Calculated properties

We ran r2SCAN on YGaAlN3 (Cm) (Cm order with 29% unlike pairs) (remark: doubtful: it includes the strain energy of another functional's geometry) and found that its E − E(Cm order, 57% unlike pairs) is -0.046 meV atom⁻¹.